Simulation summary

PtNi4In (P-6m2)
functional: MACE-MPA-0 (machine-learned potential)
energy of formation: 0.0 eV per atom

Ba2CoF6 (I4/mmm)
functional: r2SCAN
energy of formation: -3.5 eV per atom

tetragonal Cu2La3 (I4/mmm, No. 139)
functional: MS1
energy of formation: -0.1 eV per atom

Nb7Cr (I4/mmm)
functional: HSE06
energy of formation: 0.2 eV per atom